Calculated properties

Formula & Symmetry & Case & expt. & Method & Remark & Net moment [μB per atom] \\
\hline
tetragonal RaCr2Bi2 & I4/mmm, No. 139 & ε_biax = +2% in the (110) plane, all other strains zero & - & r2SCAN meta-GGA & - & 0.00 \\
tetragonal PuSe2 (plutonium diselenide) & P4/nmm, No. 129 & +1% isotropic strain within the (001) plane & - & TASK & - & 1.65 \\
cubic UAgCu4 & F-43m, No. 216 & - & - & GGA-PBEsol & not the ground state & 0.23 \\
Pt8Ni & I4/mmm & - & - & r2SCAN meta-GGA & - & 0.30 \\
tetragonal UFe2Si2 & I4/mmm, No. 139 & +2.25% isotropic strain within the (001) plane & - & TM & - & 0.25 \\
tetragonal Fe8Ag & I4/mmm, No. 139 & ε_biax = -3.6% in the (001) plane, all other strains zero & - & GGA-PBEsol & - & 1.96 \\
CrRh4 & I4/m & -3% biaxial strain in the (001) plane & - & PBEsol+SOC & - & 0.30 \\
tetragonal MnCo3Pt2Ni2 & P-4m2, No. 115 & - & - & DFT-LDA & - & 1.13 \\
L10 MnGa & P4/mmm, No. 123 & uniaxially strained by +3% along [110] & - & r2SCAN meta-GGA & not the ground state & 0.00 \\
tetragonal Ba2VInAl2S8 & P-42m, No. 111 & - & - & r2SCAN meta-GGA & - & 0.14 \\
C16H24Cl4CuN2 & C2 & - & - & r2SCAN+D3(BJ) & - & 0.02 \\
cubic MgZrCoIn & F-43m, No. 216 & fixed MgZrIrIn cell & - & mTASK & doubtful & 0.06 \\
epsilon-iron & - & up-up-down spin configuration & Fe (Im-3m): saturation moment per atom 2.2 μB (bulk) & MGGAC & - & 0.53 \\
hexagonal Y3CoGaS7 & P6_3, No. 173 & ferromagnetic order & - & SOGGA & - & 0.15 \\
orthorhombic Mn2V2Cr3Ru & Pmmm, No. 47 & - & - & GGA-PBEsol & doubtful & 0.22 \\
tetragonal Co3Al2 & P4/mmm, No. 123 & - & - & GGA-PBEsol & doubtful & 0.40 \\
orthorhombic La3Co2O7 & Cmcm, No. 63 & - & - & PBE+U & - & 0.00 \\
orthorhombic IrTl2BiO8 & Cmmm, No. 65 & - & - & r2SCAN meta-GGA & - & 0.16 \\
CuMoO4-III & P-1 & +1% biaxial strain in the (001) plane & - & GGA-PBEsol & - & 0.00 \\
rhombohedral PrAuO3 & R-3c, No. 167 & - & - & r2SCAN meta-GGA & - & 0.40 \\
TiNbCo4Ag2 & P-4m2 & - & - & PBEsol+SOC & - & 0.08 \\
NpAu2Ge2 & I4/mmm & - & - & HLE17 & not the ground state; doubtful: the cells may be in different spin or electronic states, so their differences needn't come from the stated change & 0.94 \\
Ta4RuCo7 & P2/m & +2.4% biaxial strain in the (001) plane, other dimensions held & - & GAM & - & 0.76 \\
MoCo3Pt4 & I4/mmm & - & - & r2SCAN meta-GGA & doubtful: two programs disagree under PBEsol & 0.86 \\